DFT-r2SCAN predicts that L21 Co2HfSn has a per-axis rms displacement of Co atoms from equilibrium at 0 K of 0.040 angstrom, a per-axis rms displacement of Hf atoms from equilibrium at 0 K of 0.028 angstrom and a per-axis rms displacement of Sn atoms from equilibrium at 0 K of 0.032 angstrom.
DFT-r2SCAN gives trigonal Lu2O2S [P-3m1, No. 164] a per-axis rms displacement of Lu atoms from equilibrium at 0 K of 0.029 angstrom, a per-axis rms displacement of O atoms from equilibrium at 0 K of 0.052 angstrom and a per-axis rms displacement of S atoms from equilibrium at 0 K of 0.047 angstrom.
r2SCAN+rVV10 predicts that trigonal ordered Mg0.5Hg0.5Te [P3m1, No. 156] has a per-axis rms displacement of Mg atoms from equilibrium at 0 K of 0.065 angstrom, a per-axis rms displacement of Hg atoms from equilibrium at 0 K of 0.049 angstrom and a per-axis rms displacement of Te atoms from equilibrium at 0 K of 0.044 angstrom.
r2SCAN+U gives tetragonal MnPtSnO6 [P42nm, No. 102] a per-axis rms displacement of Mn atoms from equilibrium at 0 K of 0.033 angstrom, a per-axis rms displacement of Pt atoms from equilibrium at 0 K of 0.024 angstrom, a per-axis rms displacement of Sn atoms from equilibrium at 0 K of 0.029 angstrom and a per-axis rms displacement of O atoms from equilibrium at 0 K of 0.054 angstrom.
r2SCAN+U predicts that Nb9MoO25 [C2] has a per-axis rms displacement of Nb atoms from equilibrium at 0 K of 0.033 angstrom, a per-axis rms displacement of Mo atoms from equilibrium at 0 K of 0.034 angstrom and a per-axis rms displacement of O atoms from equilibrium at 0 K of 0.061 angstrom.
r2SCAN+U predicts that A-site-ordered perovskite TbCu3Fe4O12 has a per-axis rms displacement of Tb atoms from equilibrium at 0 K of 0.035 angstrom, a per-axis rms displacement of Cu atoms from equilibrium at 0 K of 0.036 angstrom, a per-axis rms displacement of Fe atoms from equilibrium at 0 K of 0.038 angstrom and a per-axis rms displacement of O atoms from equilibrium at 0 K of 0.054 angstrom.
r2SCAN+rVV10 predicts that monoclinic LaAlTe3 [C2/m, No. 12] has a per-axis rms displacement of La atoms from equilibrium at 0 K of 0.039 angstrom, a per-axis rms displacement of Al atoms from equilibrium at 0 K of 0.056 angstrom and a per-axis rms displacement of Te atoms from equilibrium at 0 K of 0.042 angstrom.
DFT-r2SCAN gives cubic InSi23 [Pm-3n, No. 223] a per-axis rms displacement of In atoms from equilibrium at 0 K of 0.050 angstrom and a per-axis rms displacement of Si atoms from equilibrium at 0 K of 0.049 angstrom.